Formula	Space group	Case	Functional	Remark	Result
rhombohedral Mg4Pd3Zn	R-3m	-	PET-MAD-S 1.6 (machine-learned potential)	without LO-TO splitting	highest Γ-point phonon frequency 281 1/cm
SrP3	C2/m	at 2 GPa	PET-OMat-S (machine-learned potential)	-	V/N 21 Å^3/atom
monoclinic Mg2Ge2BiSb3	C2	-	HSE	-	calculated energy band gap 0.6 eV
tetragonal Cs4KCuO2S	P4/mmm	-	HSE	doubtful	directionally averaged hole effective mass (harmonic mean) 1.850 m₀
orthorhombic VAu2	Cmcm	(010) in-plane biaxial strain of +3.6%, no out-of-plane cell relaxation	HSE	-	calculated energy band gap 0.0 eV
tetragonal NaHTe	P4/nmm	-	rev-vdW-DF2	-	calculated energy band gap 1.8 eV
tetragonal TiSe2	P4_2/mnm	-	MS2	-	average DOS within approximately ±0.2 eV of the Fermi level 0.126 states/eV per atom
monoclinic TaNiPt	C2/m	-	PBEsol+DMFT	-	maximum dynamically screened moment of a d shell in the paramagnetic state 0.054 Bohr magnetons; maximum equal-time d-shell moment 1.044 Bohr magnetons; quasiparticle mass renormalization 1.126
tetragonal Zr5Au3	P4/mmm	-	HSE	-	calculated energy band gap 0.0 eV
Ta4Pd	I4/m	at 2.5 GPa	r²SCAN	-	average DOS within approximately ±0.2 eV of the Fermi level 0.834 states/eV per atom
Cs2NaScCl6 double perovskite	Fm-3m	-	r²SCAN	-	V/N 29 Å^3/atom
hexagonal Sc6RuTe2	P-62m	uniaxial [1-100] strain of -1.5%	PBEsol+DMFT	-	maximum dynamically screened moment of a d shell in the paramagnetic state 0.066 Bohr magnetons; maximum equal-time d-shell moment 1.477 Bohr magnetons; quasiparticle mass renormalization 1.010